Ge1 Si1 Ti1 (P4/mmm), in the unit cell of WGeSi; LDA; DOS within ~0.2 eV of EF: 0.869 states/eV per atom
Au2 Hg1 S2 Se2 Si1 (C2); PET-OMat-S (machine-learned potential) (remark: without LO-TO splitting); top zone-centre optical mode: 463 cm-1